formula & symmetry & functional & result \\
\hline
Ge1 Mn1 Nb1 & Pnma, orthorhombic & r2SCAN & bulk modulus K 140 GPa \\
C3H10CdCl2O2S & Pna21 & r²SCAN+rVV10 & electron effective mass for density of states calculations 1.2 m_0; effective density of states in the conduction band at room temperature 3.5e+19 per cm³; energy separation to the next conduction band 0.00 eV; valence-band hole effective mass 9.5 m_0; hole DOS effective mass 10 m_0; hole effective density of states (Nv) at room temperature 7.9e+20 per cm³ \\
Ga2 O9 P2 Rb2 & P-1, triclinic & r2SCAN & electron band mass 0.52 m_0 \\
NdAsS & Pnma & r2SCAN & real dielectric function ε$_1$(633 nm) 11; imaginary part of the dielectric constant at a wavelength of 633 nm 13 \\
Ac1 Ge1 O6 Sb1 & P-31c, trigonal & HSE06 & calculated lowest direct bandgap 5.36 eV; calculated electronic band gap E$_g$ with SOC included 5.13 eV; calculated minimum vertical band gap in the presence of SOC 5.24 eV \\
Fe1 Ru1 V14 & P4/mmm, tetragonal & r2SCAN & Bader partial charge averaged over V sites 0.22 e; Bader partial charge averaged over Fe sites -1.22 e; Bader partial charge averaged over Ru sites -1.83 e \\
Bi1 O8 Sc1 V2 & P-3m1, trigonal & r2SCAN & single-crystal elastic constant C11 157 GPa; single-crystal elastic constant C12 89.8 GPa; single-crystal elastic constant C13 73.3 GPa; single-crystal elastic constant C33 170 GPa; single-crystal elastic constant C44 24.8 GPa; single-crystal elastic constant C14 8.5 GPa \\
Fr3 Nb1 S3 Te1 & R3m, rhombohedral & HSE06 & calculated lowest direct bandgap 3.01 eV; calculated electronic band gap E$_g$ with SOC included 2.77 eV; calculated minimum vertical band gap in the presence of SOC 2.82 eV \\